Calculated properties

Compound; System; Theory; Remark; Log10 of the net rate per site in s⁻¹, ignoring competing reactions (150 °C); Log10 of the net rate per site in s⁻¹, ignoring competing reactions (250 °C); Log10 of the net rate per site in s⁻¹, ignoring competing reactions (350 °C)
amorphous HfO₂ film surface with an areal OH density of 6.7/nm²; "reaction O-H* + Hf(NEtMe)4 → O-Hf(NEtMe)3* + HNEtMe (Hf(NEtMe)4 = tetrakis(ethylmethylamido)hafnium) at a full inhibitor layer of acetylacetone (enol) (bound by Hacac + OH* → C5H7O2* + H2O; 3.3 per nm²), less one molecule per cell,, 1.19 nm² cell, gas at 10 Pa"; transition-state theory on HSE06-D3(BJ)//r2SCAN+rVV10; "not checked against measurements; crowded by its periodic images; one patch of a glass that a learned potential made; with estimated vibrations"; -19.2; -17.2; -15.8